Simulation summary

Formula, Symmetry, System, Functional, Result
full-Heusler MnFe₂Si, -, -, PBEsol+DMFT, largest lasting moment of a d shell in the paramagnet 2.664 μB; largest instantaneous moment of a d shell 3.009 μB
As1 Ga6 P4 Sb1, P3m1, "germanium-on-phosphorus substitution (site 4 of 4), substituted fraction x = 1/16", r²SCAN, lattice constant a 3.955 Å; lattice constant c 19.56 Å; mean distance from the doped site to its 4 nearest neighbours 2.406 Å; change in volume per atom 0.409 %
Al4 Hf1 Ir5, P4/mmm, "ruthenium-on-iridium substitution (13-fold site), substituted fraction x = 1/20", SevenNet-0 (machine-learned potential), substitution energy 0.28 eV
MnFeSi2, P21, "neutral H interstitial, 32-atom cell", r²SCAN, density of states within about 0.4 eV of the Fermi level 0.506 states/eV per atom; spin polarisation near the Fermi level -54.93 %; net spin moment of the cell 24 μB; largest spin moment on one atom 2.079 μB